Computed values

r²SCAN+D3(BJ) run on TaW3S3Se5 [P3m1], neutral Ta_W center (next to 6 Se), 36-atom supercell finished: average nearest-neighbor outward relaxation at the defect site = 0.030 Å, maximum host-atom displacement = 0.035 Å
r²SCAN+D3(BJ) run on Sc3AuO6 [P-1], neutral V_O center (next to 4 Sc), 30-atom supercell, referenced to the pure elements finished: defect formation energy = 3.29 eV